According to r²SCAN, monoclinic NaLiRuF6 in No. 15 has an electrons per atom (filled shells, Ru 4d) of 5.6, a band centre from the valence band top (filled shells, Ru 4d) of -4.09 eV, an electrons per atom (filled shells, F 2p) of 5.6 and a band centre from the valence band top (filled shells, F 2p) of -4.82 eV. According to HSE, cubic Ba2CaRhO6 in No. 225 has a calculated least direct gap of 1.13 eV. According to r²SCAN, orthorhombic Y2Au5Al8Si2 in No. 65 has a volume of 19 Å³ per atom. According to r2SCAN+U+rVV10, rhombohedral Li2HgMnBr6 in No. 146 has a volume of 25 Å³ per atom. According to r²SCAN, hexagonal Ba7H12Cl2 in No. 174 has a gap slope with pressure of -45.9 meV/GPa, a calculated gap slope with log volume of 1.51 eV, a calculated least direct gap slope with log volume of 1.51 eV and a hydrostatic bulk modulus of 32.8 GPa. According to r²SCAN, LaYPd5Ga2 in P4/mmm has a resistivity times mean free path along worst axis of 19.6 ×10⁻¹⁶ Ω m². At the r²SCAN level, CePtIn4 in Cmcm shows a mean Bader charge (Ce) of 1.40 e, a mean Bader charge (Pt) of -1.48 e and a mean Bader charge (In) of 0.02 e. At the r²SCAN level, tetragonal Mg6InSn in No. 123 shows a calculated band gap with spin-orbit coupling of 0.00 eV. At the r2SCAN+rVV10 shifted to the HSE06 gap level, monoclinic C16H16 in No. 14 shows a refractive index at long wavelengths of 1.85, an electronic permittivity of 3.43, a refractive index at 589 nm of 1.93, a birefringence at long wavelengths of 0.404, a birefringence at 589 nm of 0.485 and a Abbe number of 14. According to r²SCAN, tetragonal Ba2Cu4InGe3 in No. 115 has a colour CIELAB (L*) of 75, a colour CIELAB (a*) of 4, a colour CIELAB (b*) of 15 and a colour CIELAB (C*) of 15. At the r2SCAN+rVV10 level, tetragonal LaCrC in No. 129 shows a volume of 18 Å³ per atom. According to r²SCAN, Al3Ge in Pm-3m has an elastic constant (C11) of 87.6 GPa, an elastic constant (C12) of 78.0 GPa and an elastic constant (C44) of 25.1 GPa. At the r²SCAN level, hexagonal TaMnP in No. 189 shows an interband ε2 (0.5 eV) of 77, an interband ε2 (0.75 eV) of 50, an interband ε2 (1 eV) of 42, an interband ε2 (1.25 eV) of 35, an interband ε2 (1.5 eV) of 31 and an interband ε2 (2 eV) of 25. According to r²SCAN, Rb2AgYF6 in P21/c has a distance to the next valence band of 0.00 eV. According to r²SCAN, trigonal CdSb2O6 in No. 162 has an elastic constant (C11) of 284 GPa, an elastic constant (C12) of 141 GPa, an elastic constant (C13) of 72.3 GPa, an elastic constant (C33) of 135 GPa, an elastic constant (C44) of 38.8 GPa and an elastic constant (C15) of 2.3 GPa. At the r²SCAN level, orthorhombic CsBiNb2O7 in No. 26 shows a calculated least direct gap with spin-orbit coupling of 3.12 eV.